We ran r2SCAN on an amorphous MgO/InP gate stack (remark: a learned potential made the glass; this method failed its lab check) and found that its density of the dielectric is 2.906 g/cc and its high-frequency dielectric constant of the insulator is 2.899. We ran r2SCAN on an amorphous Al<sub>0.6</sub>La<sub>0.4</sub>O<sub>0.91</sub>N<sub>0.39</sub>/GaN gate stack (remark: a learned potential made the glass) and found that its density of the dielectric is 4.478 g/cc and its high-frequency dielectric constant of the insulator is 3.876. We ran r2SCAN on amorphous Si0.7Ge0.3O2 on Si (remark: a learned potential made the glass; this method failed its lab check) and found that its density of the dielectric is 2.598 g/cc and its high-frequency dielectric constant of the insulator is 2.217. When an amorphous Ba<sub>0.7</sub>B<sub>0.3</sub>O<sub>1.15</sub>/4H-SiC gate stack is calculated with r2SCAN (remark: a learned potential made the glass), the density of the dielectric is 4.617 g/cc and the high-frequency dielectric constant of the insulator is 3.064. We ran r2SCAN on amorphous Sc0.6Ga0.4O1.5 on monolayer WSe2 (remark: a learned potential made the glass; this method failed its lab check) and found that its density of the dielectric is 4.080 g/cc and its high-frequency dielectric constant of the insulator is 3.762. We ran r2SCAN on an amorphous Si<sub>0.9</sub>Zn<sub>0.1</sub>O<sub>1.9</sub>/4H-SiC gate stack (remark: a learned potential made the glass) and found that its density of the dielectric is 2.321 g/cc and its high-frequency dielectric constant of the insulator is 2.149. When amorphous Mg0.8Sc0.2O1.1 on GaN is calculated with r2SCAN (remark: a learned potential made the glass), the density of the dielectric is 3.149 g/cc and the high-frequency dielectric constant of the insulator is 3.181. We ran r2SCAN on amorphous Zn0.9Mg0.1O1 on GaN (remark: a learned potential made the glass) and found that its density of the dielectric is 5.035 g/cc and its high-frequency dielectric constant of the insulator is 4.073.